Calculated properties

- ZrTa2S6 (zirconium tantalum sulfide) (C2/m): r2SCAN+rVV10 total density of states (TDOS) at EF 0.45 per eV per atom
- HfB12 (Fm-3m): DFT-r2SCAN total density of states (TDOS) at EF 0.095 per eV per atom